r2SCAN meta-GGA run on CuIn4 (C2/m, no. 12), neutral copper-site vacancy (V_{Cu}), 30-site supercell, μ_In at the In-rich limit finished: E_f = 0.3 eV
HSE06 hybrid DFT run on V7W6 (R-3m, no. 166), (10-11) surface, 4.2 Å slab (remark: doubtful: it includes the strain energy of another functional's geometry) finished: E_surf = 3.4 J/m2
EAM (force field) run on Ni2Cu7 (P-62m, no. 189) finished: single-crystal elastic constant C44 = 19.91 GPa, Voigt-Reuss-Hill Poisson ratio ν_VRH = 0.371
rMS-RPBEl run on LaGa3 (P63/mmc, no. 194) finished: density of states within about 0.4 eV of the Fermi energy = 0.302 states/eV per atom
DFT (PBEsol) run on W2AlGe3 (Amm2, no. 38) finished: density of states within about 0.4 eV of the Fermi energy = 0.329 states/eV per atom, Hill-averaged shear modulus G_H = 139.7 GPa, E_VRH = 336.4 GPa, ω_max(Γ) of the simulation cell = 360.0 cm-1, alloy formation enthalpy from the I4/mmm parent compounds WGe2 and WAl2 = -73.44 meV per atom, Voigt-Reuss-Hill Poisson ratio ν_VRH = 0.204
DFT (PBEsol) run on SrZnF4 (C2/c, no. 15), strontium-site barium (Ba_{Sr}), on 1 of 4 sublattice sites (remark: doubtful) finished: substitution energy = 0.2 eV
r2SCAN+rVV10 run on Ni2AgIn2 (P-3m1, no. 164) finished: theoretical band gap E_g = 0.0 eV
DFT (PBEsol) run on cubic HfV2O7 (Pa-3, no. 205), hafnium-site zirconium (Zr_{Hf}), on 1 of 4 sublattice sites finished: theoretical width of the largest electronic gap close to E_F = 2.630 eV, theoretical energy of the lowest unoccupied state relative to the highest occupied state = 2.630 eV
r2SCAN meta-GGA run on VPd6In (P4/mmm, no. 123), vanadium-site molybdenum (Mo_{V}), on 1 of 4 sublattice sites finished: lattice parameter along the a axis = 3.941 angstrom, lattice parameter c = 7.912 angstrom, average bond length at the dopant site (12 nearest neighbors) = 2.736 angstrom, ΔV/V (per-atom volumes) = 0.486 %
DFT (PBEsol) run on Mg2Al3GaO8 (R-3m) finished: ε_s = 9
DFT (PBEsol) run on Ba2BiSb3 (C2/m, no. 12) finished: density of states within about 0.4 eV of the Fermi energy = 0.463 states/eV per atom, Hill-averaged shear modulus G_H = 8.56 GPa, E_VRH = 24.09 GPa, Voigt-Reuss-Hill Poisson ratio ν_VRH = 0.406, polycrystalline P-wave velocity = 2.745 km/s, isotropic aggregate V_S = 1.090 km/s
N12-SX run on YAlCO (P63mc, no. 186), (11-20) surface, 3.4 Å slab finished: valence band maximum below the vacuum level = 3.7 eV
HSE06 hybrid DFT run on InP, thin film exposing the (110) face, thickness ≈ 10 Å, As substituted for the outermost P finished: E_vac − E_CBM = 3.9 eV
PET-OMAD-S (machine-learned potential) run on Ta3Si5C8 (Pm, no. 6), silicon-site aluminum (Al_{Si}) (site 4 of 5), on 1 of 10 sublattice sites finished: substitution energy = -0.6 eV
DFT-LDA run on BiTeS2O (P4/nmm, no. 129), (101) surface, 11.3 Å slab (remark: doubtful) finished: density of states within about 0.2 eV of the Fermi energy = 0.232 states/eV per atom
DFT-LDA run on Mg3Pd (P63cm) finished: density of states within about 0.4 eV of the Fermi energy = 0.421 states/eV per atom
DFT (PBEsol) run on Mg5Zn (Pmmm), Al substituting for Zn, 1 in 12 finished: substitution energy = 0.2 eV
DFT (PBEsol) run on Mg6IrZn (I4/mmm, no. 139), zinc-site copper (Cu_{Zn}), on 1 of 9 sublattice sites finished: density of states within about 0.4 eV of the Fermi energy = 0.319 states/eV per atom
HSE06 hybrid DFT run on Cd3SSeTe (Cc, no. 9) finished: electron effective mass m* = 0.12 mₑ
PET-OMat-S (machine-learned potential) run on Rh3Pt (I4/mmm) finished: cell volume per atom = 14 Å³ per atom
BEEF-vdW run on Sc4AsTe2Se2 (C2/m, no. 12) finished: theoretical band gap E_g = 0.0 eV
HSE06 hybrid DFT run on LiZrMn2Se6 (P-3m1, no. 164), neutral selenium antisite on the manganese site (Se_{Mn}), 30-atom host supercell finished: density of states within about 0.4 eV of the Fermi energy = 0.254 states/eV per atom, spin polarization near the Fermi level = 96.67 %, total magnetic moment per cell = 18 Bohr magnetons, maximum atom-resolved spin moment = 4.161 Bohr magnetons
BEEF-vdW run on Sr3Pt7Zn2 (C2/m, no. 12), zinc-site nickel (Ni_{Zn}), on 1 of 6 sublattice sites finished: density of states within about 0.4 eV of the Fermi energy = 0.518 states/eV per atom
DFT (PBEsol) run on MgZrTiO5 (Cmc21, no. 36), titanium-site niobium (Nb_{Ti}), on 1 of 6 sublattice sites (remark: doubtful: two programs disagree under PBEsol) finished: total magnetic moment per cell = 1 Bohr magnetons